| Crystal | System | Method | Remark | Nuclear quadrupole coupling constant C_Q of ⁶⁷Zn [MHz] |
|---|---|---|---|---|
| a-InGaZnO4 | Zn atom (bonded to 4 O; 3.82 Å from the defect) at an O vacancy (charge +2; the missing O was bonded to 1 In, 1 Ga and 2 Zn; nearest metals Zn at 1.9 Å, Ga at 2.4 Å, Zn at 2.5 Å, In at 2.6 Å and Ga at 3.4 Å) | LAK on r²SCAN geometries | such values missed their lab check; a learned potential made the glass; includes a lasting rearrangement of the glass | -14.6 |